r²SCAN predicts that SrLaZn4 [P6/mmm] has an average volume per atom of 24 A^3/atom.
r²SCAN predicts that LaPd6P4 [P-6m2] has an average volume per atom of 16 A^3/atom.
r²SCAN predicts that Y2PdSi2 [P4/mbm] has an average volume per atom of 20 A^3/atom.
r²SCAN predicts that La3MnAl3Si2 [P-62m] has an average volume per atom of 22 A^3/atom.